r2SCAN on HSE06 geometries gives an interstitial Ca atom (Ca_{i}) in diamond cubic elemental silicon (charge state +1, total spin 1/2, approximate point group C3v) (remark: probably depends on the cell's size) a total spin-up minus spin-down population of the Ca atoms of 0.07 electrons and a total spin-up minus spin-down population of the Si atoms of 0.93 electrons.